WSi (tungsten silicide) [P4/nmm, #129], partner: MgO(001) by PBEsol -> work of adhesion to MgO(001) by PBEsol 1.74 J/m²